Calculated properties

Cu2O(100) with 5.6 bridging OH per nm² (a model of copper's native oxide), carrying the product of O-H* + Ru(EtCp)(NC4H4) → O-Ru(EtCp)* + pyrrole, H2 adsorbed, 1.43 nm² cell, gas at 10 Pa / transition-state theory on r2SCAN+rVV10 (remark: not checked against measurements; the precursor's own reaction is doubtful) / log10(equilibrium coverage) of the molecularly adsorbed species at 250 °C, as a fraction of sites and with reactions neglected: -7.7
amorphous Si3N4 with 4.3 NH2 and 4.3 NH per nm², carrying the product of RuCpEt(CO)2 → RuC9H10O2* (with new covalent bonds), reaction Ru(C5H5)Et(CO)2* + H2 → RuHEt(CO)2* + CpH, at a gas pressure of 10 Pa, in a 1.16 nm² simulation cell / transition-state theory on ωB97M-V//r2SCAN+rVV10 (remark: not checked against measurements; its edge-sharing tetrahedra may be unusually reactive; one patch of a glass that a learned potential made; the reference surface relaxed to a lower form; the slab has a lower form) / E_a(from adsorbed state, 250 °C) in the Arrhenius rate law: 2.12 eV / log10 of the surface reaction rate constant relative to the adsorbed state, k in s⁻¹, T = 250 °C: -9.2 / base-10 logarithm of the reverse rate coefficient in s⁻¹ at 250 °C: 6.9 / Arrhenius activation energy of the gaseous product's desorption step, 250 °C: 0.65 eV / decadic logarithm of the rate constant for release of the gaseous product from the surface in s⁻¹ at 250 °C: 11.2 / log10 of the probability of reaction per gas-surface collision at 250 °C: -22.0
bare amorphous HfO2, reaction [C2H6N]* + Ru(tmm)(CO)3 → [C2H6N]Ru(tmm)(CO)2* + CO (Ru(tmm)(CO)3 = tricarbonyl(trimethylenemethane)ruthenium) at a full inhibitor layer of (dimethylamino)trimethylsilane (bound by SiMe3(NMe2) → SiC3H9* + C2H6N*; 0.8 per nm²), 1.19 nm² cell / r2SCAN+rVV10 (remark: not checked against measurements; an unconfirmed saddle; one patch of a glass that a learned potential made) / apparent activation energy relative to the separated reactants: 1.31 eV / energy barrier with respect to the adsorbed state: 2.34 eV
clean (111) surface of iridium, inhibitor layer of butanethiol (bound by BuSH → C4H9S* + ½ H2), lateral cell area 1.59 nm², 0.6 molecules per square nanometre / r2SCAN+rVV10 / work function φ: 4.74 eV
amorphous WO3 slab with a surface OH density of 4.1 per nm², modeling the native oxide on tungsten, reaction O-H* + HfCl4 → O-HfCl3* + HCl at a full inhibitor layer of trimethoxy(propyl)silane (bound by Si(nPr)(OMe)3 + H* → SiC5H13O2* + CH4O; 2.0 per nm²), less one molecule per cell,, at a gas pressure of 10 Pa, in a 1.46 nm² simulation cell / transition-state theory on optB88-vdW//r2SCAN+rVV10 (remark: not checked against measurements; an unconfirmed saddle; one patch of a glass that a learned potential made; with estimated vibrations) / E_a(from adsorbed state, 250 °C) in the Arrhenius rate law: 1.30 eV / log10 of the surface reaction rate constant relative to the adsorbed state, k in s⁻¹, T = 250 °C: 0.6 / log10 of the probability of reaction per gas-surface collision at 250 °C: -1.8
bare TiN(100), reaction [CH3O]* + Mo(cht)(CO)3 → [CH3O]Mo(cht)(CO)2* + CO (Mo(cht)(CO)3 = tricarbonyl(cycloheptatriene)molybdenum) at a full inhibitor layer of trimethoxy(propyl)silane (bound by Si(nPr)(OMe)3 → SiC5H13O2* + CH3O*; 1.7 per nm²), less one molecule per cell,, 1.78 nm² cell / rev-vdW-DF2//r2SCAN+rVV10 (remark: not checked against measurements; a spectator ligand has slipped on or left its metal; an unconfirmed saddle) / apparent activation energy relative to the separated reactants: -0.23 eV / energy barrier with respect to the adsorbed state: 1.16 eV
clean (10-10) surface of ruthenium, reaction Hf(NMe2)4 → C8H23HfN4* + H* (by C-H scission; Hf(NMe2)4 = tetrakis(dimethylamido)hafnium) at a full inhibitor layer of (dimethylamino)trimethylsilane (bound by SiMe3(NMe2) → SiC5H14N* + ½ H2; 2.2 per nm²), less one molecule per cell,, 0.92 nm² supercell / r2SCAN+rVV10 (remark: not checked against measurements; r2SCAN+rVV10's magnetism here may be an artefact) / apparent activation energy relative to the separated reactants: -0.90 eV / E_TS(inhibited) − E_TS(uninhibited), each at its best site: 3.44 eV / final-state energy with products adsorbed, relative to reactants at infinite separation: -1.80 eV
amorphous MoO3 with an OH density of 4.1 nm⁻², as a model of native Mo oxide, H2O adsorbed on a full inhibitor layer of acetic acid (bound by AcOH + OH* → C2H3O2* + H2O; 4.1 per nm²), at a gas pressure of 10 Pa, in a 1.46 nm² simulation cell / transition-state theory on r2SCAN+rVV10 (remark: this method missed its lab check on layers' densities and losses; one patch of a glass that a learned potential made) / log10(equilibrium coverage) of the molecularly adsorbed species at 250 °C, as a fraction of sites and with reactions neglected: -7.0
clean (111) surface of copper, reaction [C4H11O3Si]* + HfCp(NMe2)3 → NMe2* + [C4H11O3Si]Hf(C5H5)(NMe2)2* (HfCp(NMe2)3 = (cyclopentadienyl)tris(dimethylamido)hafnium) at a full inhibitor layer of butyltrihydroxysilane (bound by Si(nBu)(OH)3 → SiC4H11O3* + ½ H2; 5.4 per nm²), 1.48 nm² supercell / optB88-vdW//r2SCAN+rVV10 (remark: not checked against measurements; a surface atom is drawn up, over an unknown barrier; an inhibitor lifts off the surface, over an unknown barrier; from a constrained structure, not a true saddle; the reference layer relaxed to a lower form) / apparent activation energy relative to the separated reactants: 3.19 eV / energy barrier with respect to the adsorbed state: 3.95 eV
amorphous Al2O3 film surface with an areal OH density of 7.2/nm², reaction O-H* + MoO2(acac)2 → O-MoO2(acac)* + Hacac (MoO2(acac)2 = bis(acetylacetonato)dioxomolybdenum) at a full inhibitor layer of bis(dimethylamino)dimethylsilane (bound by SiMe2(NMe2)2 + H* → SiC4H12N* + C2H7N; 1.8 per nm²), 1.11 nm² supercell / r2SCAN+rVV10 (remark: not checked against measurements; one patch of a glass that a learned potential made; the slab has a lower form) / final-state energy with products adsorbed, relative to reactants at infinite separation: -1.17 eV / ΔE, separated reactants → separated products: -0.52 eV
α-cristobalite SiO2(101) surface with a single-silanol density of 4.9 nm⁻², reaction O-[C3H9Si]* + HfCl4 → O-HfCl3* + [C3H9Si]Cl at a full inhibitor layer of (dimethylamino)trimethylsilane (bound by SiMe3(NMe2) + H* → SiC3H9* + C2H7N; 2.5 per nm²), 1.63 nm² supercell / r2SCAN+rVV10 / q_B(reacting O, TS) from Bader charge analysis: -1.55 e / q_B(reacting Si, TS) from Bader charge analysis: 2.81 e / q_B(reacting Hf, TS) from Bader charge analysis: 2.57 e / q_B(reacting Cl, TS) from Bader charge analysis: -0.69 e
clean (110) surface of molybdenum, reaction Mo(CO)6 → Mo(CO)5* + CO* at a full inhibitor layer of trimethylamine (bound by NMe3 → C3H8N* + ½ H2; 3.3 per nm²), at a gas pressure of 10 Pa, in a 1.54 nm² simulation cell / transition-state theory on rev-vdW-DF2//r2SCAN+rVV10 (remark: not checked against measurements; from a constrained structure, not a true saddle; the rate leaves out the wait in a deeper state, so may be far too fast; the top may be a constrained point on the way into the layer; the top may be too high; with estimated vibrations) / base-10 logarithm of the per-site net rate in s⁻¹ at 150 °C, assuming no competing reactions: -1.6 / base-10 logarithm of the per-site net rate in s⁻¹ at 250 °C, assuming no competing reactions: -1.9 / base-10 logarithm of the per-site net rate in s⁻¹ at 350 °C, assuming no competing reactions: -2.1
Si(100)-(2×1), with one H on each dimer atom, carrying the product of Ru(PhEt)(Et-chd) → Ru(PhEt)* + Et-chd, reaction RuH(PhEt)* + H2 → RuH2(PhEt·H)*, 1.18 nm² supercell / ωB97M-V//r2SCAN+rVV10 (remark: not checked against measurements; a lower path may exist; the precursor's own reaction is doubtful) / energy barrier with respect to the adsorbed state: 1.66 eV / apparent activation energy relative to the separated reactants: 1.53 eV
hydroxylated wurtzite ZnO(0001), with 5.6 bridging OH per nm², reaction O-H* + Hf(NMe2)4 → O-Hf(NMe2)3* + HNMe2 (Hf(NMe2)4 = tetrakis(dimethylamido)hafnium) at a full inhibitor layer of (dimethylamino)trimethylsilane (bound by SiMe3(NMe2) + H* → SiC3H9* + C2H7N; 2.8 per nm²), 1.44 nm² cell / r2SCAN+rVV10 (remark: the polar slab has an unscreened field) / reacting H-N distance at the transition state: 1.23 Å / reacting Hf-O distance at the transition state: 2.18 Å / reacting O-H distance at the transition state: 1.32 Å / reacting Hf-N distance at the transition state: 2.25 Å
Si0.5Ge0.5(100) terminated with OH on the Si atom and H on the Ge atom of every dimer, on alternate sides of the row, reaction O-[C3H9Si]* + HfCl4 → O-HfCl3* + [C3H9Si]Cl at a full inhibitor layer of (dimethylamino)trimethylsilane (bound by SiMe3(NMe2) + H* → SiC3H9* + C2H7N; 3.3 per nm²), at a gas pressure of 10 Pa, in a 1.22 nm² simulation cell / transition-state theory on rev-vdW-DF2//r2SCAN+rVV10 (remark: not checked against measurements; a higher saddle may lie on the way; one random arrangement of the alloy; with estimated vibrations) / base-10 logarithm of the per-site net rate in s⁻¹ at 150 °C, assuming no competing reactions: -29.2 / base-10 logarithm of the per-site net rate in s⁻¹ at 250 °C, assuming no competing reactions: -23.7 / base-10 logarithm of the per-site net rate in s⁻¹ at 350 °C, assuming no competing reactions: -20.0
OH/H2O-terminated GaN(0001), with OH on 3/4 and H2O on 1/4 of the topmost Ga atoms, reaction O-H* + MoO2Cl2 → O-MoO2Cl* + HCl, 1.05 nm² supercell / rev-vdW-DF2//r2SCAN+rVV10 (remark: r2SCAN+rVV10 missed its lab check on barriers; a lower path may exist; includes a rearrangement of the surface; other bonds change too; the polar slab has an unscreened field; the slab has a lower form) / energy barrier with respect to the adsorbed state: 1.03 eV
bare Co(0001), reaction Ru(tmm)(CO)3 → Ru(tmm)(CO)2* + CO* (Ru(tmm)(CO)3 = tricarbonyl(trimethylenemethane)ruthenium) at a full inhibitor layer of butylphosphonic acid (bound by BuPO3H2 → PC4H10O3* + ½ H2; 5.4 per nm²), less one molecule per cell,, 1.47 nm² cell / optB88-vdW//r2SCAN+rVV10 (remark: not checked against measurements; the inhibitors move aside, over an unknown barrier; the top may be a constrained point on the way into the layer) / apparent activation energy relative to the separated reactants: 4.26 eV / E_TS(inhibited) − E_TS(uninhibited), each at its best site: 6.49 eV
bare tetragonal W2N(001), of the β-Mo2N type, MoO2Cl2 adsorbed on a full inhibitor layer of (dimethylamino)trimethylsilane (bound by SiMe3(NMe2) → SiC5H14N* + ½ H2; 2.0 per nm²), 1.46 nm² cell, gas at 10 Pa / transition-state theory on r2SCAN+rVV10 (remark: not checked against measurements; its electronic state is in doubt; the slab has a lower form; with estimated vibrations) / log10(equilibrium coverage) of the molecularly adsorbed species at 400 °C, as a fraction of sites and with reactions neglected: 0.0
H-terminated Ge(100)-(2×1), one H per surface dimer atom, reaction Mo(CO)6 → Mo(CO)5* + CO, 1.28 nm² supercell / ωB97M-V//r2SCAN+rVV10 (remark: r2SCAN+rVV10 missed its lab check on barriers) / energy barrier with respect to the adsorbed state: 1.30 eV / apparent activation energy relative to the separated reactants: 0.77 eV
clean (110) surface of tungsten, reaction Mo(NMe2)4 → Mo(NMe2)3* + NMe2* (Mo(NMe2)4 = tetrakis(dimethylamido)molybdenum) at a full inhibitor layer of butanethiol (bound by BuSH → C4H9S* + ½ H2; 6.1 per nm²), less one molecule per cell,, 1.48 nm² supercell / r2SCAN+rVV10 (remark: not checked against measurements; from a constrained structure, not a true saddle; its electronic state is in doubt; the reference layer relaxed to a lower form) / apparent activation energy relative to the separated reactants: 6.46 eV / energy barrier with respect to the adsorbed state: 7.04 eV / E_TS(inhibited) − E_TS(uninhibited), each at its best site: 11.27 eV
bare W-terminated WC(0001), reaction Ru(EtCp)2 → C14H17Ru* + H* (by C-H scission; Ru(EtCp)2 = bis(ethylcyclopentadienyl)ruthenium) at a full inhibitor layer of (dimethylamino)trimethylsilane (bound by SiMe3(NMe2) → SiC4H12N* + CH3*; 1.1 per nm²), 0.88 nm² supercell / r2SCAN+rVV10 (remark: not checked against measurements; an unconfirmed saddle) / apparent activation energy relative to the separated reactants: -0.13 eV / E_TS(inhibited) − E_TS(uninhibited), each at its best site: 2.53 eV
bare Pt(111), reaction HfCl4 → HfCl3* + Cl* at a full inhibitor layer of butylphosphonic acid (bound by BuPO3H2 → PC4H10O3* + ½ H2; 4.8 per nm²), 1.67 nm² cell / optB88-vdW//r2SCAN+rVV10 (remark: not checked against measurements; from a constrained structure, not a true saddle; the inhibitors move aside, over an unknown barrier) / apparent activation energy relative to the separated reactants: 1.61 eV / energy barrier with respect to the adsorbed state: 2.56 eV / E_TS(inhibited) − E_TS(uninhibited), each at its best site: 2.83 eV
amorphous TiO2 at an OH density of 4.1 nm⁻², with the O-Ru(C5H5)(CO)2* product of RuCpEt(CO)2 + O-H* → O-Ru(C5H5)(CO)2* + C2H6, reaction Ru(C5H5)(CO)2* + H2 → RuH(C5H5)(CO)2* + H* (with that H on an atom that held the fragment), at a gas pressure of 10 Pa, in a 1.46 nm² simulation cell / transition-state theory on optB88-vdW//r2SCAN+rVV10 (remark: not checked against measurements; one patch of a glass that a learned potential made) / E_a(from adsorbed state, 250 °C) in the Arrhenius rate law: 1.29 eV / log10 of the surface reaction rate constant relative to the adsorbed state, k in s⁻¹, T = 250 °C: -0.7 / log10 of the one-way (forward) rate per site in s⁻¹ at 250 °C, with no reverse reaction: -8.4
bare Rh(111), reaction Hf(NMe2)4 → C8H23HfN4* + H* (by C-H scission; Hf(NMe2)4 = tetrakis(dimethylamido)hafnium) at a full inhibitor layer of aniline (bound by aniline → C6H6N* + ½ H2; 3.0 per nm²), 0.99 nm² cell, gas at 10 Pa / transition-state theory on optB88-vdW//r2SCAN+rVV10 (remark: not checked against measurements; a product has no bond to the surface, and might desorb; assumes that the H is carried off; its electronic state is in doubt; r2SCAN+rVV10's magnetism here may be an artefact; with estimated vibrations) / base-10 logarithm of the per-site net rate in s⁻¹ at 150 °C, assuming no competing reactions: -3.9 / base-10 logarithm of the per-site net rate in s⁻¹ at 250 °C, assuming no competing reactions: -4.3 / base-10 logarithm of the per-site net rate in s⁻¹ at 350 °C, assuming no competing reactions: -4.7
hydroxylated monoclinic ZrO2(-111) facet bearing 4.5 bridging OH groups per square nanometer, tetrakis(dimethylamido)zirconium adsorbed on a full inhibitor layer of butanethiol (bound by BuSH + OH* → C4H9S* + H2O; 3.0 per nm²), 1.33 nm² supercell / transition-state theory on ωB97M-V//r2SCAN+rVV10 (remark: not checked against measurements; with estimated vibrations) / log10(k_des/s⁻¹) for molecular desorption at 150 °C: 11.5